DFT results

At the r2SCAN+U level, VP2O6 in C2/c shows a maximum local moment m_max of 2.25 Bohr magnetons, a net magnetization of 0.00 T and a FM stabilisation energy against the most favourable competing order of -28 meV per magnetic atom.
According to DFT (r2SCAN), WV₃O₈ in Cmmm (remark: the magnetic order is undecided) has a maximum local moment m_max of 1.34 Bohr magnetons, a net magnetization of 0.00 T, a magnitude of the spin polarization at the Fermi level of 0.00 % and a FM stabilisation energy against the most favourable competing order of -1 meV per magnetic atom.
According to DFT (r2SCAN), MnKS₂ in Pnma has a maximum local moment m_max of 3.54 Bohr magnetons, a net magnetization of 0.00 T and a FM stabilisation energy against the most favourable competing order of -98 meV per magnetic atom.
At the r2SCAN+U level, Sr2Cu(AsO4)2 in C2/m shows a maximum local moment m_max of 0.71 Bohr magnetons, a net magnetization of 0.00 T and a FM stabilisation energy against the most favourable competing order of -10 meV per magnetic atom.
At the r2SCAN+rVV10 level, TaTe₂ in R3m shows a maximum local moment m_max of 0.46 Bohr magnetons, a net magnetization of 0.00 T and a FM stabilisation energy against the most favourable competing order of -13 meV per magnetic atom.
At the r2SCAN+U+rVV10 level, Ni₄Li₂O₅ in P3̄m1 shows a maximum local moment m_max of 1.67 Bohr magnetons, a net magnetization of 0.00 T and a FM stabilisation energy against the most favourable competing order of -81 meV per magnetic atom.
At the DFT (r2SCAN) level, PdZr₈Mg₆Sc₈Ba₂C₁₁ in R3̄m (remark: the magnetic order is undecided) shows a maximum local moment m_max of 0.05 Bohr magnetons, a net magnetization of 0.02 T and a magnitude of the spin polarization at the Fermi level of 20 %.
At the DFT (r2SCAN) level, Fe₁₃Y₈Ba₂ in P3̄m1 shows a maximum local moment m_max of 2.77 Bohr magnetons, a net magnetization of 0.52 T, a magnitude of the spin polarization at the Fermi level of 53 % and a FM stabilisation energy against the most favourable competing order of 9 meV per magnetic atom.
According to DFT (r2SCAN), TiAl₂₃GdGe₅O₄₈ in P1 (remark: the magnetic order is undecided) has a maximum local moment m_max of 6.79 Bohr magnetons, a net magnetization of 0.10 T and a FM stabilisation energy against the most favourable competing order of 0.0 meV per magnetic atom.
According to DFT (r2SCAN), LaDyGe in I4/mmm (remark: 4f moments left out) has a maximum local moment m_max of 0.24 Bohr magnetons, a net magnetization of 0.11 T, a magnitude of the spin polarization at the Fermi level of 33 % and a FM stabilisation energy against the most favourable competing order of 13 meV per magnetic atom.
At the DFT (r2SCAN) level, Cu₂Ni₅NbTe₂ in I4/mmm shows a maximum local moment m_max of 0.36 Bohr magnetons, a net magnetization of 0.00 T, a magnitude of the spin polarization at the Fermi level of 0.00 % and a FM stabilisation energy against the most favourable competing order of -8 meV per magnetic atom.
According to DFT (LDA), Ni₆Fe₂P in Cmmm (remark: the magnetic order is undecided) has a maximum local moment m_max of 2.48 Bohr magnetons, a net magnetization of 0.00 T, a magnitude of the spin polarization at the Fermi level of 0.00 % and a FM stabilisation energy against the most favourable competing order of -1 meV per magnetic atom.
At the DFT (r2SCAN) level, Ti₂S₃ in P6₃/mmc (remark: the magnetic order is undecided) shows a maximum local moment m_max of 0.65 Bohr magnetons, a net magnetization of 0.00 T, a magnitude of the spin polarization at the Fermi level of 0.00 % and a FM stabilisation energy against the most favourable competing order of -2 meV per magnetic atom.
At the DFT (r2SCAN) level, CoTe₃ in R3̄ shows a maximum local moment m_max of 1.58 Bohr magnetons, a net magnetization of 0.19 T, a magnitude of the spin polarization at the Fermi level of 72 % and a FM stabilisation energy against the most favourable competing order of 23 meV per magnetic atom.
According to DFT (r2SCAN), GaFe₅ in Cmmm has a maximum local moment m_max of 2.82 Bohr magnetons, a net magnetization of 2.11 T, a magnitude of the spin polarization at the Fermi level of 34 % and a FM stabilisation energy against the most favourable competing order of 82 meV per magnetic atom.
According to DFT (r2SCAN), Ir₃TlO₆ in Cmcm has a maximum local moment m_max of 0.09 Bohr magnetons, a net magnetization of 0.04 T and a magnitude of the spin polarization at the Fermi level of 34 %.
According to r2SCAN+rVV10, FeRbSe₂ in C2/c has a maximum local moment m_max of 3.34 Bohr magnetons and a net magnetization of 0.00 T. As measured, it has an ordered moment of 2.66 μB (for Fe, moment perpendicular to chain).
At the DFT (r2SCAN) level, Al₄Rh₂V in I4/mmm shows a maximum local moment m_max of 2.11 Bohr magnetons, a net magnetization of 0.00 T, a magnitude of the spin polarization at the Fermi level of 0.00 % and a FM stabilisation energy against the most favourable competing order of -244 meV per magnetic atom.
According to DFT (r2SCAN), Hf5TaPd8 in P4/mmm has a maximum local moment m_max of 0.66 Bohr magnetons, a net magnetization of 0.00 T, a magnitude of the spin polarization at the Fermi level of 0.00 % and a FM stabilisation energy against the most favourable competing order of -34 meV per magnetic atom.
According to DFT (r2SCAN), Ir₇FeLa₁₆O₄₈ in P1̄ (remark: the magnetic order is undecided) has a maximum local moment m_max of 2.34 Bohr magnetons, a net magnetization of 0.06 T and a FM stabilisation energy against the most favourable competing order of -9 meV per magnetic atom.
According to DFT (r2SCAN), KBa7Sr7Gd(O2)16 in P1 (remark: the magnetic order is undecided) has a maximum local moment m_max of 6.87 Bohr magnetons, a net magnetization of 0.11 T and a FM stabilisation energy against the most favourable competing order of 0.0 meV per magnetic atom.
According to DFT (r2SCAN), La3CSb in P63/mmc has a maximum local moment m_max of 0.09 Bohr magnetons, a net magnetization of 0.09 T and a magnitude of the spin polarization at the Fermi level of 2 %.
According to DFT (r2SCAN), Mn₂Sr₃O₈ in R3̄m has a maximum local moment m_max of 1.44 Bohr magnetons, a net magnetization of 0.00 T and a FM stabilisation energy against the most favourable competing order of -6 meV per magnetic atom.
At the r2SCAN+U level, Fe₇ZnSi₄O₁₆ in Pmn2₁ shows a maximum local moment m_max of 3.49 Bohr magnetons, a net magnetization of 0.00 T and a FM stabilisation energy against the most favourable competing order of -13 meV per magnetic atom.